Within DFT-HSE06, MgBi2 (001) [C2/m, no. 12] (8.6 Å thick layer) (remark: doubtful) is found to have a density of states within about 0.2 eV of the Fermi level of 0.390 states/eV per atom.
Sc3ZnAl3Ge2 (10-10) [P-62m, no. 189] (11.7 Å thick layer) was studied in HISS, where its density of states within about 0.2 eV of the Fermi level equals 0.228 states/eV per atom.
BaCd2 (110) [Imma, no. 74] (8.8 Å thick layer) was studied in DFT-HSE06, where its density of states within about 0.2 eV of the Fermi level equals 0.745 states/eV per atom.
The (110) surface of Mg2AuAg [Fm-3m] (6.9 Å film) was studied in TM (remark: doubtful), where its density of states within about 0.2 eV of the Fermi level equals 0.412 states/eV per atom.
A (001) thin film of VPd (around 12 angstroms thick, outermost palladium swapped out for silver) was studied in DFT-HSE06 (remark: doubtful), where its density of states within about 0.2 eV of the Fermi level equals 0.541 states/eV per atom.
Zr8Au (100) [I4/mmm, no. 139] (14.3 Å thick layer) was studied in DFT (LDA), where its density of states within about 0.2 eV of the Fermi level equals 1.331 states/eV per atom.
Within DFT-HSE06, TaNbMoMn (110) [F-43m, no. 216] (6.6 Å thick layer) is found to have a density of states within about 0.2 eV of the Fermi level of 0.673 states/eV per atom, a spin polarisation near the Fermi level of -18.99 % and a largest spin moment on one atom of 4.064 μB.
Cu4Si (110) [I4/m, no. 87] (7.9 Å thick layer) was studied in DFT-PBEsol, where its density of states within about 0.2 eV of the Fermi level equals 0.341 states/eV per atom.
Within GAM, BaZn2Al (11-20) [R-3m, no. 166] (6.6 Å thick layer) is found to have a density of states within about 0.2 eV of the Fermi level of 0.552 states/eV per atom.
Within vdW-DF-C09, SrLa2 [P-3m1, no. 164] is found to have a density of states within about 0.2 eV of the Fermi level of 1.512 states/eV per atom, a mean Fermi velocity of 2.152 10⁵ m/s, a shear modulus (Hill average) of 10.52 GPa, a Young's modulus (Hill average) of 27.43 GPa, an elastic constant C11 of 46.45 GPa and an elastic constant C12 of 19.01 GPa.
Within r2SCAN+SOC, WMoGe2Si2 [Amm2, no. 38] is found to have a density of states within about 0.2 eV of the Fermi level of 0.096 states/eV per atom.
The (110) surface of Zr2Ni2In [Cmmm] (15.0 Å film) was studied in DFT-HSE06, where its density of states within about 0.2 eV of the Fermi level equals 0.576 states/eV per atom.
Within TASK, the (110) surface of BaCd [Pm-3m] (11.7 Å film) is found to have a density of states within about 0.2 eV of the Fermi level of 0.953 states/eV per atom.
Within vdW-DF2, hcp Sn [P63/mmc] is found to have a density of states within about 0.2 eV of the Fermi level of 0.527 states/eV per atom and a mean Fermi velocity of 11.76 10⁵ m/s.
Within DFT-PBEsol, Ba2Cu4Zn5 (001) [C2/m, no. 12] (18.7 Å thick layer) is found to have a density of states within about 0.2 eV of the Fermi level of 0.480 states/eV per atom.
Within TM, Ir2Sn3 [C2/c, no. 15] is found to have a density of states within about 0.2 eV of the Fermi level of 0.378 states/eV per atom.